NbRuIrCu (#47); vdW-DF; volume 15.0 Å³/atom
Y2MnNi4As3 (#115); PBEsol (remark: without LO-TO splitting); highest zone-center phonon frequency 295 cm-1
Au7Co (#225), using the Ir7Co cell parameters; PBEsol (remark: doubtful); shear modulus (Hill average) 71.34 GPa; Young's modulus (Hill average) 202.8 GPa; Poisson's ratio (Hill average) 0.421; longitudinal speed of sound in a polycrystal 4.902 km/s; transverse speed of sound in a polycrystal 1.806 km/s; elastic Debye temperature 255.5 K
HfZr2Ru4Ge4 (Immm); BEEF-vdW (remark: doubtful: it includes the strain energy of another functional's geometry); formation energy -0.53 eV/atom